Computed values

rev-vdW-DF2 run on clean Si(001)-2×1, band of the Ge-Si stretch of SiH2 bonded to C and Ge (one mode per cell) at the reacting site after the step SiH3CH3(g) → SiH2CH3* + H* (at neighbouring atoms of two dimers in one row (bare Ge and bare Ge)), 2.4 nm² cell (remark: the product may have lower forms) finished: harmonic wavenumber = 337 cm-1
r2SCAN+rVV10 run on Q³ α-cristobalite SiO₂(101) surface (4.9 SiOH nm⁻²), band of the O-H stretch of hydrogen-bonded OH bonded to Si (2 modes per cell) at the reacting site before the step Hf-O-H* + HfCl4 → Hf-O-HfCl3* + HCl (earlier: HfCl4 binds at O-H and loses Cl as HCl, then H2O replaces the grafted group's Cl with OH, releasing HCl (three times)), 1.6 nm² cell (remark: such values missed their lab check in r2SCAN+rVV10) finished: harmonic wavenumber (intensity-weighted mean) = 3338 cm-1, harmonic wavenumber with D in place of H = 2438 cm-1
r2SCAN+rVV10 run on hydroxyl-terminated monoclinic HfO₂(1̄11) with 2.3 terminal and 2.3 bridged OH per nm², band of the torsion of OH bonded to Hf (mixed with the motion of the slab's own bonds; one mode per cell) at the reacting site before the step O-H* + Hf(OMe)4 → O-Hf(OMe)3* + MeOH, 1.3 nm² cell (remark: such values missed their lab check in r2SCAN+rVV10; less sure, as it couples to atoms that were held) finished: harmonic wavenumber = 552 cm-1
RPBE at r2SCAN's lattice run on β-Si3N4 (P63/m), Ti on Si's site next to interstitial H, charge -1, Cs symmetry, local vibrational mode: the 3rd highest of 8 finished: harmonic wavenumber = 1357 cm-1